DFT results

| Compound | Case | Theory | Remark | ¹⁷O quadrupolar coupling constant C_Q [MHz] |
|---|---|---|---|---|
| reduced-density amorphous InGaZnO4 (ρ = 5.53 g cm⁻³) | O atom (bonded to 1 In, 1 Ga and 1 Zn; 2.65 Å from the defect) at interstitial H (charge -1; as a hydroxyl; nearest metals In at 2.5 Å, In at 2.7 Å, Ga at 2.9 Å, In at 3.0 Å and Ga at 3.0 Å) | LAK on r²SCAN geometries | such values missed their lab check; a learned potential made the glass; it may ionize in a larger cell; metals trap two of the electrons, and in HSE06 such forms are almost never as stable as charge +1 | 4.73 |